compound	space group	method	result	measured
Sr4CaO5	P2/m	r2SCAN meta-GGA	density 4.55 g cm⁻³; E_coh 5.27 eV/atom	-
Ti3Ge	Cmcm	r2SCAN meta-GGA	density 5.38 g cm⁻³; formation energy with respect to competing phases 61 meV atom⁻¹; E_coh 4.91 eV/atom; total DOS at the Fermi energy 0.96 per eV per atom	-
ZnAl	R-3m	r2SCAN meta-GGA	density 5.02 g cm⁻³; formation energy with respect to competing phases 30 meV atom⁻¹; E_coh 2.50 eV/atom; total DOS at the Fermi energy 0.29 per eV per atom	-
NaSrCu2ScTiS6	P21	r2SCAN+rVV10	density 3.85 g cm⁻³; formation energy with respect to competing phases 18 meV atom⁻¹; E_coh 4.79 eV/atom	-
FeAl	R-3m	r2SCAN meta-GGA	density 5.23 g cm⁻³; formation energy with respect to competing phases 11 meV atom⁻¹; E_coh 4.36 eV/atom; total DOS at the Fermi energy 0.57 per eV per atom	FeAl (B2, Pm-3m): density = 5.5 g/cm³
MnMoTeO6	P21212	r2SCAN+U+rVV10	density 5.19 g cm⁻³; formation energy with respect to competing phases 22 meV atom⁻¹	-
Pr4O3I4	Pmm2	rev-vdW-DF2	density 6.11 g cm⁻³; formation energy with respect to competing phases 7 meV atom⁻¹	-
NaCaSb	P-62m	r2SCAN+rVV10	density 3.59 g cm⁻³; formation energy with respect to competing phases -32 meV atom⁻¹; E_coh 3.01 eV/atom	-